At the r²SCAN level, a substitutional Mg dopant in C [Fd-3m] (overall spin moment 2 μB when the defect charge is 0, 1 μB when it is -1) (remark: such values missed their lab check) shows a FWHM at 0 K of the luminescence from hole capture by a centre of charge -1 of 0.10 eV.

According to HSE, the complex formed by Ge at the Si position and Ge at the Si position in β-Si3N4 (spin magnetic moments of 1 and 0 μB in charge states -1 and -2, respectively, metastable in charge state -1) (remark: it has rearranged away from the named sites; one charge is never the lowest (negative U); such values missed their lab check) has a 0 K emission peak width (FWHM) for capture of a CBM electron by the -1 charge state of 0.58 eV and a FWHM at 0 K of the luminescence from hole capture by a centre of charge -2 of 0.50 eV.

According to HSE, P on N's site next to a vacancy of N in wurtzite GaN [P63mc] (net spin 1 μB at charge 0 and 0 μB at charge -1) (remark: such values missed their lab check) has a FWHM at 0 K of the luminescence from hole capture by a centre of charge -1 of 0.39 eV.

At the r²SCAN level, S on C's site next to interstitial N in 4H-SiC [P63mc] (on the hexagonal site of C, net spin 1 μB at charge 0 and 0 μB at charge -1, in a metastable form at charge -1) (remark: one charge is never the lowest (negative U); one charge would lose its carrier to a band; such values missed their lab check) shows a FWHM at 0 K of the luminescence from hole capture by a centre of charge -1 of 0.38 eV.

At the DD-r2SCAN level, N at the O position in ordered Hf0.5Zr0.5O2 [Pc] (O site, 2 Hf + 2 Zr neighbours at a mean 2.19 Å, net moment 1 μB at charge +6 and 0 μB at charge +5) (remark: it has rearranged away from the named sites; one charge is never the lowest (negative U); an unsure charge correction; a lower structure may be missing; such values missed their lab check) shows a 0 K emission peak width (FWHM) for capture of a CBM electron by the +6 charge state of 0.53 eV.

According to r²SCAN, W at an interstitial site in baddeleyite-type HfO2 (overall spin moment 0 μB when the defect charge is +6, 1 μB when it is +5) (remark: an unsure charge correction; such values missed their lab check) has a 0 K emission peak width (FWHM) for capture of a CBM electron by the +6 charge state of 0.49 eV.

At the HISS level, As at the O position in α-Al2O3 (spin magnetic moments of 0 and 1 μB in charge states +3 and +2, respectively, metastable in charge state +3) (remark: it has rearranged away from the named sites; one charge is never the lowest (negative U); such values missed their lab check) shows a 0 K emission peak width (FWHM) for capture of a CBM electron by the +3 charge state of 0.78 eV and a FWHM at 0 K of the luminescence from hole capture by a centre of charge +2 of 0.65 eV.

At the HSE level, the complex formed by a substitutional Au dopant and Li at an interstitial site in Si (overall spin moment 2 μB when the defect charge is 0, 1 μB when it is -1) (remark: the spin is unsure; such values missed their lab check) shows a FWHM at 0 K of the luminescence from hole capture by a centre of charge -1 of 0.10 eV.

At the DD-r2SCAN level, the complex formed by N at the O position and a Zn-on-Ga antisite defect in ZnGaInO4 [P2/m] (ordered cation arrangement, at the O site with 2 Ga and 2 Zn nearest neighbours, mean distance 1.99 Å, net magnetization 2 μB in charge state +2 and 1 μB in charge state +1, metastable structure in charge state +2) (remark: one charge is never the lowest (negative U); such values missed their lab check) shows a 0 K emission peak width (FWHM) for capture of a CBM electron by the +2 charge state of 0.49 eV.

At the r²SCAN level, an aluminum–nitrogen divacancy in AlN (overall spin moment 0 μB when the defect charge is 0, 1 μB when it is -1) (remark: a lower electronic state was found; such values missed their lab check) shows a 0 K emission peak width (FWHM) for capture of a CBM electron by the 0 charge state of 0.55 eV and a FWHM at 0 K of the luminescence from hole capture by a centre of charge -1 of 0.41 eV.

At the HSE level, Cr at the Sn position in cassiterite (SnO2) (overall spin moment 2 μB when the defect charge is 0, 3 μB when it is -1) (remark: such values missed their lab check) shows a FWHM at 0 K of the luminescence from hole capture by a centre of charge -1 of 0.56 eV.

At the HISS level, F on O's site next to a vacancy of Ga in beta-Ga2O3 [C2/m] (on the Ga site with 4 O neighbours at a mean 1.84 Å and the O site with 3 Ga neighbours at a mean 1.91 Å, net spin 1 μB at charge -1 and 0 μB at charge -2, in a metastable form at charge -1) (remark: the host also self-traps holes; such values missed their lab check) shows a FWHM at 0 K of the luminescence from hole capture by a centre of charge -2 of 0.58 eV.

According to DD-r2SCAN, Cu at the La position in hexagonal La2O3 [P-3m1] (overall spin moment 1 μB when the defect charge is -1, 0 μB when it is -2) (remark: it has rearranged away from the named sites; one vibration describes it poorly; the host also self-traps holes; such values missed their lab check) has a FWHM at 0 K of the luminescence from hole capture by a centre of charge -2 of 0.39 eV.

According to DD-r2SCAN, Rh at the In position in cubic In2O3 (on In bonded to 6 O at 2.18 Å on average, magnetization 1 μB per cell at charge +1 and 0 μB per cell at charge 0) (remark: such values missed their lab check) has a 0 K emission peak width (FWHM) for capture of a CBM electron by the +1 charge state of 0.48 eV.

At the DD-r2SCAN level, Hg at the Ti position in rutile (TiO2) (spin magnetic moments of 0 and 1 μB in charge states 0 and -1, respectively, metastable in charge state 0) (remark: one charge is never the lowest (negative U); depends on the cell's size; such values missed their lab check) shows a 0 K emission peak width (FWHM) for capture of a CBM electron by the 0 charge state of 0.61 eV.

According to HISS, F on O's site next to a vacancy of Zn in wurtzite ZnO [P63mc] (net spin 1 μB at charge 0 and 0 μB at charge -1) (remark: such values missed their lab check) has a 0 K emission peak width (FWHM) for capture of a CBM electron by the 0 charge state of 0.48 eV.

At the HSE level, the complex formed by a substitutional In dopant and a substitutional In dopant in Ge (overall spin moment 0 μB when the defect charge is 0, 1 μB when it is -1) (remark: the pair isn't bound at some charges; such values missed their lab check) shows a 0 K emission peak width (FWHM) for capture of a CBM electron by the 0 charge state of 0.12 eV and a FWHM at 0 K of the luminescence from hole capture by a centre of charge -1 of 0.09 eV.

According to HSE, vanadium (V, which isn't a vacancy) on Ti's site in tetragonal SrTiO3 [I4/mcm] (net spin 0 μB at charge +1 and 1 μB at charge 0) (remark: depends on the cell's size; may include a distortion of the host itself; such values missed their lab check) has a FWHM at 0 K of the luminescence from hole capture by a centre of charge 0 of 0.53 eV.

At the HSE level, N at the O position in cubic Y2O3 [Ia-3] (spin magnetic moments of 1 and 2 μB in charge states +4 and +3, respectively, metastable in charge state +3) (remark: it has rearranged away from the named sites; one charge is never the lowest (negative U); a lower electronic state was found; such values missed their lab check) shows a 0 K emission peak width (FWHM) for capture of a CBM electron by the +4 charge state of 0.49 eV.

According to HISS, H at an interstitial site in tungstenite (WS2) [P63/mmc] (overall spin moment 1 μB when the defect charge is 0, 0 μB when it is -1) (remark: such values missed their lab check) has a 0 K emission peak width (FWHM) for capture of a CBM electron by the 0 charge state of 0.14 eV and a FWHM at 0 K of the luminescence from hole capture by a centre of charge -1 of 0.11 eV.

According to r²SCAN, Co on Ga's site in zinc-blende GaP [F-43m] (net spin 2 μB at charge 0 and 3 μB at charge -1) (remark: depends on the cell's size; such values missed their lab check) has a 0 K emission peak width (FWHM) for capture of a CBM electron by the 0 charge state of 0.12 eV and a FWHM at 0 K of the luminescence from hole capture by a centre of charge -1 of 0.10 eV.

According to DD-r2SCAN, the complex formed by C at the Si position and an O monovacancy in α-quartz SiO2 [P3221] (overall spin moment 1 μB when the defect charge is -1, 0 μB when it is -2) (remark: it has rearranged away from the named sites; such values missed their lab check) has a FWHM at 0 K of the luminescence from hole capture by a centre of charge -2 of 0.63 eV.

According to r²SCAN, a native Zr interstitial in baddeleyite (ZrO2) (overall spin moment 0 μB when the defect charge is +2, 1 μB when it is +1) (remark: a lower electronic state was found; the host also self-traps holes; such values missed their lab check) has a FWHM at 0 K of the luminescence from hole capture by a centre of charge +1 of 0.45 eV.

At the HSE level, Ge at the Zn position in ZnTe (overall spin moment 0 μB when the defect charge is +2, 1 μB when it is +1) (remark: such values missed their lab check) shows a 0 K emission peak width (FWHM) for capture of a CBM electron by the +2 charge state of 0.18 eV and a FWHM at 0 K of the luminescence from hole capture by a centre of charge +1 of 0.16 eV.

At the r²SCAN level, Ru at an interstitial site in GaAs (overall spin moment 1 μB when the defect charge is +1, 2 μB when it is 0) (remark: such values missed their lab check) shows a 0 K emission peak width (FWHM) for capture of a CBM electron by the +1 charge state of 0.11 eV.

According to HSE, a vacancy of Zr in ZrSiO4 [I41/amd] (net spin 1 μB at charge -1 and 0 μB at charge -2) (remark: one charge is never the lowest (negative U); such values missed their lab check) has a 0 K emission peak width (FWHM) for capture of a CBM electron by the -1 charge state of 0.67 eV.

According to r²SCAN, P at the Se position in ZnSe (overall spin moment 1 μB when the defect charge is 0, 0 μB when it is -1) (remark: depends on the cell's size; such values missed their lab check) has a 0 K emission peak width (FWHM) for capture of a CBM electron by the 0 charge state of 0.13 eV.